DFT results

## 2H-SnS$_2$ [P$\bar{3}$m1, trigonal], +1.6% biaxial strain parallel to (0001)
PBEsol+D3 results
harmonic average of the effective mass of holes over crystal directions: 0.394 m_e
strain energy per atom: 4.982 meV per atom
average in-plane stress (tensile positive): 2.283 GPa

## Al2PAs [Cm]
PW91 results
harmonic average of the effective mass of holes over crystal directions: 0.292 m_e

## Si2GeO6 [C222]
GGA-PBEsol results
remark: doubtful
harmonic average of the effective mass of holes over crystal directions: 2.995 m_e

## WMo3S8, sheet, +3% uniaxial strain along a shortest lattice vector
GGA-PBE results
harmonic average of the effective mass of holes over crystal directions: 2.174 m_e

## MoCaPb$_2$O$_6$ [Fm$\bar{3}$m, cubic]
GGA-PBEsol results
remark: doubtful
harmonic average of the effective mass of holes over crystal directions: 1.876 m_e

## cubic perovskite TiBaO$_3$, +3% biaxial strain parallel to (001)
WC results
remark: doubtful
harmonic average of the effective mass of holes over crystal directions: 1.221 m_e

## GeSiO$_4$ [Pc, monoclinic], +1.5% biaxial strain parallel to (001)
DFT-LDA results
harmonic average of the effective mass of holes over crystal directions: 3.572 m_e
strain energy per atom: 0.591 meV per atom
average in-plane stress (tensile positive): 0.798 GPa

## B1 NaCl
GGA-PBEsol results
harmonic average of the effective mass of holes over crystal directions: 1.242 m_e

## SnMg$_2$SiN$_4$ [I$\bar{4}$, tetragonal], uniaxial strain ∥ [001]: +1.6%
GGA-PBE results
harmonic average of the effective mass of holes over crystal directions: 1.165 m_e
strain energy per atom: 0.916 meV per atom
uniaxial stress (tension positive): 1.510 GPa

## Zn$_2$Na$_2$CSe [P4mm, tetragonal]
vdW-DF-cx results
harmonic average of the effective mass of holes over crystal directions: 0.795 m_e

## GeZrO4 [P4/nbm]
GGA-PBE results
remark: doubtful
harmonic average of the effective mass of holes over crystal directions: 2.157 m_e

## Li12CrMoN8 [P-4m2]
GGA-PBEsol results
harmonic average of the effective mass of holes over crystal directions: 1.353 m_e

## MgCdHgSe3 [P3m1], +0.8% biaxial strain in the (11-20) plane
mBJ results
harmonic average of the effective mass of holes over crystal directions: 0.356 m_e

## BiSbTe3, sheet
DFT-LDA results
harmonic average of the effective mass of holes over crystal directions: 0.535 m_e

## 1T-HfS2 [P-3m1]
DFT-LDA results
harmonic average of the effective mass of holes over crystal directions: 0.618 m_e

## KBaZrNbO6 [F-43m], +0.8% biaxial strain in the (001) plane
DFT-LDA results
harmonic average of the effective mass of holes over crystal directions: 1.336 m_e
strain energy per atom: 2.220 meV per atom
average in-plane stress (tensile positive): 3.333 GPa